DFT results

With PBE+D3, we obtain for a two-dimensional (2D) nanosheet of In1 Sb1 Se2 Te1 (+1% equibiaxial in-plane strain) a conduction band minimum below the vacuum level of 5.04 eV.
With HSE06, we obtain for a two-dimensional (2D) nanosheet of MoO2 (molybdenum dioxide) (+4% equibiaxial in-plane strain) a conduction band minimum below the vacuum level of 6.32 eV.
With HSE06@PBE, we obtain for a two-dimensional (2D) nanosheet of bismuth indium telluride (BiInTe3) (remark: doubtful) a conduction band minimum below the vacuum level of 3.86 eV.
With PBEsol, we obtain for a sheet of ScSbTe3 a conduction band minimum below the vacuum level of 4.88 eV.